First-principles data

At the hybrid DFT (HSE06) level, Pt on Ge's site in diamond-cubic Ge [Fd-3m] (remark: an unsure finite-size correction; spin-orbit coupling matters here, and is left out; less sure for a partly filled d or f shell; this method missed its lab check) shows a (0/1-) thermodynamic transition level above the valence band edge of 0.50 eV and a (0/1-) thermodynamic transition level below the conduction band edge of 0.26 eV. Experiment gives Ge (Fd-3m) a defect level above the valence band of 0.2 eV (for Pt, acceptor) and a defect level below the conduction band of 0.2 eV (for Pt, acceptor, substitutional, upper level, Hall effect). According to r2SCAN-D4//ωB97X-D3(BJ), the dissociation of SiH<sub>3</sub>(OAc) into SiH<sub>2</sub>(OAc) and H in the gas phase (remark: not checked against measurements) has a dissociation energy at 0 K of 3.77 eV. According to r2SCAN+rVV10, tetrakis(dimethylamido)hafnium adsorbed on a full inhibitor layer of butylphosphonic acid (bound by BuPO3H2 → PC4H10O3* + H*; 3.8 per nm²), less one molecule per cell, on clean C54-TiSi<sub>2</sub>(001) surface (1.57 nm² cell) (remark: the slab has a lower form) has a shortest distance from the molecule's H to an inhibitor's O of 2.31 angstrom, a vertical distance of the precursor's Hf above the undisturbed layer's highest heavy atom of -0.6 angstrom and a net Bader charge of the adsorbed molecule of 0.02 e. According to B2GP-PLYP-D3(BJ)//ωB97X-D3(BJ), the gas-phase dissociation Te(OH)(OEt) → Te(OH) + OEt (remark: not checked against measurements; a structure keeps a stray imaginary mode) has a dissociation energy at 0 K of 2.38 eV. At the scalar-relativistic r2SCAN level, an isolated pair of neutral He and Be atoms (lowest electronic state found, spin-unrestricted) shows a net number of unpaired spins at a separation of 2 Å of 0.00, a net number of unpaired spins at a separation of 2.2 Å of 0.00, a net number of unpaired spins at a separation of 2.4 Å of 0.00, a net number of unpaired spins at a separation of 2.6 Å of 0.00, a net number of unpaired spins at a separation of 2.8 Å of 0.00 and a net number of unpaired spins at a separation of 3 Å of 0.00. At the r2SCAN+rVV10 level, initially bare Cu(100), after adsorbing 23.7 O per nm² (1.01 nm² cell) (remark: a rebuilt layer, which a real surface needn't reach; its electronic state is in doubt; r2SCAN+rVV10's magnetism here may be an artefact) shows a q_Cu from Bader analysis before modification, averaged over surface Cu that will bond to 2 added O of 0.00 e, a Q<sub>Bader</sub> (mean, after modification) of surface Cu bonded to 2 added O of 0.56 e, a d<sub>bb</sub>(Cu–Cu), mean over intact back bonds, before modification, surface Cu bonded to 2 added O of 2.516 angstrom and an average backbond length to Cu after the modification for surface Cu bound to 2 of the added O (intact backbonds only) of 2.656 angstrom. At the binary-encounter-Bethe (BEB) theory on Hartree-Fock orbitals with an ωB97M-V threshold level, gaseous CH3Cl (name: chloromethane) shows a σ<sub>max</sub> (total electron-impact ionization) of 6.36 Å². According to ωB97M-V/C-PCM//B3LYP-D4, the aqueous cleavage of the Ge-Ge bond of Ge(GeH3)(OH)2-GeH3 (a cluster model of germanium) by H2F3⁻ (3 further explicit waters, etchant at 1 mol/L, associative path) (remark: this method missed its lab check) has a Gibbs free energy of the reactant complex relative to the separated reactants at 25 °C of 36.2 kJ mol⁻¹, a ΔG of TS1 for Ge-F bond formation at 25 °C with respect to the separate reactants of 49.3 kJ mol⁻¹, a ΔG for forming the first intermediate, an adduct, from the separate reactants at 25 °C of 40.0 kJ mol⁻¹, a free energy of the Ge–Ge cleavage transition state TS2 at 25 °C relative to the reactants at infinite separation of 111.2 kJ mol⁻¹, a Gibbs free energy of the second intermediate (bond cleaved, new group on the central atom) relative to the separated reactants at 25 °C of 113.9 kJ mol⁻¹ and a relative free energy of TS3 (2 H transfers, 25 °C, isolated reactants = 0) of 117.7 kJ mol⁻¹. At the r2SCAN+rVV10 level, tetrakis(dimethylamido)titanium adsorbed on a full inhibitor layer of aniline (bound by aniline → C6H6N* + ½ H2; 1.9 per nm²) on clean Ru(0001) surface (1.57 nm² cell) (remark: not checked against measurements) shows an E<sub>ads</sub> of the molecule (negative = bound) of -0.98 eV. At the PBEsol (partly with r2SCAN force constants) + T-matrix and Boltzmann transport level, an O dopant on a N site in indium(III) nitride (charge +1, no free-carrier scattering, 1e20 defects/cm³, averaged over directions) (remark: the same calculation in r2SCAN missed its lab check on dopants that give free carriers; the defect's scattering is probably a little low; the host's gap nearly or wholly closes in this functional) shows a reduction in lattice thermal conductivity at 300 K of 17 % and an extra thermal resistivity at T = 300 K of 1.8 m K/kW. At the transition-state theory on optB88-vdW//r2SCAN+rVV10 level, the reaction O-H* + Ru(tmm)(CO)3 → O-Ru(CO)3(tmm·H)* (Ru(tmm)(CO)3 = tricarbonyl(trimethylenemethane)ruthenium) on hydroxylated monoclinic ZrO<sub>2</sub> (-111) surface with a bridging OH density of 4.5 nm⁻² (1.33 nm² cell, gas at 10 Pa) (remark: r2SCAN+rVV10 missed its lab check on sticking probabilities; a lower path may exist; the product can fall back, so it assumes a further step that takes 1 s; with estimated vibrations) shows a log10(r<sub>net</sub> / s⁻¹) per site at 150 °C, competing reactions neglected of -5.7, a log10(r<sub>net</sub> / s⁻¹) per site at 250 °C, competing reactions neglected of -7.2, a log10(r<sub>net</sub> / s⁻¹) per site at 350 °C, competing reactions neglected of -8.2 and a log10(r<sub>net</sub> / s⁻¹) per site at 450 °C, competing reactions neglected of -8.9. According to HISS, a Fe interstitial in 4H-carborundum [P6<sub>3</sub>mc, no. 186] (net spin 3 μB at charge +1 and 2 μB at charge 0, in a metastable form at charge 0) (remark: such values missed their lab check) has a ΔE<sub>rel</sub> at q = +1, initial geometry q = 0 of 0.43 eV, a S<sub>HR</sub> in charge state +1, from the geometry of charge state 0 of 6.9, a 1D effective phonon energy ħΩ, charge +1, +1/0 CCD of 56 meV, a ΔE<sub>rel</sub> at q = 0, initial geometry q = +1 of 0.37 eV, a S<sub>HR</sub> in charge state 0, from the geometry of charge state +1 of 6.1 and a 1D effective phonon energy ħΩ, charge 0, +1/0 CCD of 53 meV. At the B3LYP-D4/C-PCM level, the second intermediate in the aqueous cleavage of the Si-Ge bond of SiH(GeH3)F-GeH3 (a cluster model of SiGe) by water (3 further explicit waters, in pure water, associative path; at this point: with the bond broken and a new group on the center) shows a d(Si–Ge) for the bond to the leaving group of 4.313 angstrom, an internuclear separation R(Si–O) of the new bond of 1.647 angstrom and an angle between the newly formed bond and the leaving-group bond of 40 deg. According to RPBE//rev-vdW-DF2, the surface reaction Ta(NH)Cl<sub>4</sub>(a) → TaNCl<sub>4</sub>(a) + H(a) on the N termination of ε-TaN(10-11) (remark: a bond is so stretched that an adsorbate may be little more than its pieces; the barrier may be far too high, as the path may not begin at the reactant's lowest pose) has an E<sub>TS</sub> − E<sub>IS</sub>, with the adsorbed reactant as initial state of 1.91 eV. According to transition-state theory on r2SCAN+rVV10, the reaction Si-O + HF → Si-F + H-O of one molecule with one Si-O bond in porous organosilicate glass (SiCOH) with two methyl groups to three Si (modelled as Si27C18O45H54) (at one 1.62 Å bond picked as typical, with the attacked Si bonded to 3 O and 1 C, and the leaving O to 2 Si at an angle of 139° to the bond) (remark: not checked against measurements; the glass is a bond-switching model; may be several orders of magnitude too high; the highest of 2 saddles; rough, as the saddle's unstable mode wasn't resolved; no tunnelling or back reaction) has a base-10 logarithm of the unimolecular rate constant in s⁻¹ for reaction of the pre-reactive complex at 25 °C of -11.6 and a base-10 logarithm of the per-bond reaction rate in s⁻¹ under equilibrium with the gas phase (p = 1 bar, T = 25 °C) of -11.6. At the r2SCAN+rVV10//PBE0-D3(BJ) level, the gas-phase reaction CH2CHNH2 → CH2CH + NH2 (remark: not checked against measurements) shows a reaction enthalpy Δ<sub>r</sub>H at T = 298 K of 407.3 kJ mol⁻¹. According to DFT (r2SCAN), gallium(III) arsenide [F-43m, no. 216] (in uniaxial strain normal to (110), lateral lattice held) has a relative change in volume ΔV/V<sub>0</sub> under 1.2% tensile strain of 1.2 %, a relative change in volume ΔV/V<sub>0</sub> under 3% tensile strain of 3.0 %, a relative change in volume ΔV/V<sub>0</sub> under 6% tensile strain of 6.0 %, a relative change in volume ΔV/V<sub>0</sub> under 9% tensile strain of 9.0 %, a relative change in volume ΔV/V<sub>0</sub> under 12% tensile strain of 12.0 % and a relative change in volume ΔV/V<sub>0</sub> under 15% tensile strain of 15.0 %. At the r2SCAN+rVV10 level, the reaction Si-O + HF → Si-F + H-O of one molecule with one Si-O bond in amorphous Si<sub>40</sub>O<sub>70</sub> cell representing SiOₓ at x = 1.75 (lowest found in a search over such bonds) (remark: this method missed its lab check on reaction energies; the glass is a bond-switching model) shows a reaction energy relative to the gas-phase molecule and the pristine glass (negative = exothermic) of -1.02 eV. At the HSE06 ΔSCF on r2SCAN+rVV10 geometries level, a C atom (in C6H20HfN3O3Sn; bonded to 3 H and N; C-N 1.47 Å; one of 2 alike) of the adsorbed product of the step Sn-O-H* + Hf(NMe2)4 → Sn-O-Hf(NMe2)3* + HNMe2 (earlier: SnCl4 binds at O-H and loses Cl as HCl, then H2O replaces the grafted group's Cl with OH, releasing HCl (three times)) on α-cristobalite SiO<sub>2</sub>(101) surface with 4.9 single silanol groups per nm² (coverage 0.61 per nm²) (remark: not checked against measurements; the product may have lower forms) shows a C 1s XPS chemical shift vs. C bonded to 3 H and one N in gaseous tetrakis(dimethylamido)hafnium of 0.66 eV. According to PBE0-D3(BJ), the gas-phase reaction Sn(NEtMe)4 → Sn(NHMe)(NEtMe)3 + C2H4 (remark: not checked against measurements) has a ΔH‡ (298 K), one step of 251.8 kJ mol⁻¹ and a one-step activation entropy at 298 K and 1 bar of 2 J/(mol K). According to DFT (PBEsol), ZnO (wurtzite), Mg content 50% of all cation sites, adjacent basal planes filled in turn by Mg (stress-free, Zn24Mg24O48 cell, lowest unconstrained path found for polarization reversal in 48 formula units) (remark: not checked against measurements; its saddle is one of uniform reversal) has a transition-state energy for polarization switching, relative to the initial polar state of 37.3 meV per formula unit. According to CCSD(T)//ωB97X-D3(BJ), electron-impact production of F⁺ from gaseous GaF with neutral Ga and 2 free electrons in the final state (remark: not checked against measurements) has a thermochemical reaction threshold ΔE(0 K) of 23.32 eV. At the r2SCAN with semicore states level, a Zn atom (bonded to 4 O at 1.96 to 2.07 Å) in InGaZnO<sub>4</sub> with an amorphous structure (defect-free, quenched sample 7) (remark: such values missed their lab check; a learned potential made the glass) shows a ⁶⁷Zn quadrupole coupling constant (C_Q) of 24.5 MHz. At the hybrid DFT (HSE06) level, H_i in a-In-Zn-O (In:Zn = 1:5) (mean over 4 sites with 1 In + 1 Zn around the site) (remark: a learned potential made the glass; probably too shallow; leaves out levels buried in the valence band) shows an ε<sub>occ</sub>(H) − E<sub>CBM</sub>, q = -1 of -1.57 eV. According to RPBE//rev-vdW-DF2, N(CH<sub>3</sub>)<sub>2</sub> adsorbed on Al/Ni-terminated NiAl(110) (0.94 nm² cell) (remark: not checked against measurements; a forced packing, past saturation; may be far too high, as forms that rebuild the surface were set aside) has an average formation energy ΔE<sub>form</sub> per adsorbed species at 8.5 adsorbates/nm², with gaseous CH<sub>4</sub>, NH<sub>3</sub> and H<sub>2</sub> as references of 5.23 eV. According to transition-state theory on HSE06-D3(BJ)//r2SCAN+rVV10, the reaction O-Hf(C5H5)(NMe2)2* + H2O → O-Hf(C5H5)(NMe2)(OH)* + HNMe2 (co-reactant's ligand exchange; following O-H* + HfCp(NMe2)3 → O-Hf(C5H5)(NMe2)2* + HNMe2; the grafted Hf is bonded to two O and one OH of the surface) on hydroxylated m-HfO<sub>2</sub>(001) (7.6 bridging OH nm⁻²) (1.06 nm² cell) (remark: r2SCAN+rVV10 missed its lab check on barriers; a higher saddle may lie on the way; the barrier may be largely the molecule's release from another site) has a log10 of the rate in s⁻¹ per unoccupied site for gas-phase reactant at 1 Torr crossing the barrier at 100 °C of 0.6, a log10 of the rate in s⁻¹ per unoccupied site for gas-phase reactant at 1 Torr crossing the barrier at 200 °C of 0.8, a log10 of the rate in s⁻¹ per unoccupied site for gas-phase reactant at 1 Torr crossing the barrier at 300 °C of 1.0, a log10 of the rate in s⁻¹ per unoccupied site for gas-phase reactant at 1 Torr crossing the barrier at 400 °C of 1.1, a base-10 logarithm of the rate constant (s⁻¹) at 100 °C, with the adsorbed state as the initial state of 0.9 and a base-10 logarithm of the rate constant (s⁻¹) at 200 °C, with the adsorbed state as the initial state of 3.4. At the ωB97X-D3(BJ) level, the transition state of the gas-phase ligand exchange TaCl5 + Al(C2H5)3 → Ta(C2H5)Cl4 + Al(C2H5)2Cl (singlet path, step 2 of 2) shows an aluminum–chlorine distance for the bond that the reaction forms of 2.19 angstrom and an aluminum-chlorine bond order from Mayer analysis for the bond that the reaction forms of 0.83. According to ωB97X-D3(BJ), the gas-phase abstraction Ir(MeCp)(chd) + NH2 → Ir(cyclo[CH2CHCHCHCHCH])(MeCp) + NH3 (chd: 1,3-cyclohexadiene) has an entropy of activation at 298 K with respect to the free reactants (doublet channel, 1 bar standard state) of -150.2 J/(mol K) and a zero-point energy correction to the activation enthalpy from separated reactants (doublet pathway) of -1.7 kJ mol⁻¹. At the rev-vdW-DF2//r2SCAN+rVV10 level, a full inhibitor layer of butanethiol (bound by BuSH + NH2* → C4H9S* + NH3) on a-Si<sub>2</sub>N<sub>2</sub>O surface with 1.7 NH<sub>2</sub> nm⁻², 3.4 OH nm⁻² and 3.4 NH nm⁻² (1.18 nm² cell, 1.7 molecules per nm²) (remark: r2SCAN+rVV10 missed its lab check on layers' densities and losses; another form might fill its gaps; one patch of a glass that a learned potential made; the slab has a lower form; this layer may not form) shows a mean per-molecule reaction energy (ΔE) of -0.25 eV and a ΔE<sub>r</sub> of re-attaching the weakest-held molecule of -0.22 eV. At the r2SCAN+rVV10 level, initially bare anatase TiO2(101), after replacing 1.7 O per nm² by S (1.16 nm² cell) shows a ΔE<sub>vac</sub> vs. the unmodified surface (referenced to the potential deep in the slab) of 0.34 eV. At the r2SCAN+rVV10 with PBEsol's Born charges and ε∞ level, perovskite SrTiO<sub>3</sub>:Sn (3 Sn_Ti per 8 f.u.) (one quasi-random cell, stress-free, space group P1, pseudocubic axes a ≤ b ≤ c, single domain at 0 K and fixed strain) (remark: this method missed its lab check; a very soft mode makes the permittivity uncertain along one axis; functionals disagree over twofold along one direction; functionals disagree on how polar it is; the cell is polar, so this may be a frozen ferroelectric's response; omits the quantum motion that keeps real SrTiO3 non-polar) shows a mean static relative permittivity of 92.9, a static dielectric tensor component ε<sub>aa</sub> of 112, a total (electronic + ionic) dielectric constant along b of 124 and a zero-frequency relative permittivity for E ∥ c of 43.6. According to HSE06 (relaxed in HSE06), N on O's site in amorphous Ga-Zn oxide (Ga:Zn = 1:1) (at an O site originally bonded to Ga at 1.84 Å, Ga at 1.86 Å, Zn at 1.94 Å, Fermi level at the conduction band minimum, against ½N2 and ½O2) (remark: a learned potential made the glass; not checked against measurements, and a related check on crystals missed; one site in one model) has an E^f (q = +1) of 5.96 eV, an E^f (q = 0) of 4.53 eV and an E^f (q = -1) of 3.72 eV.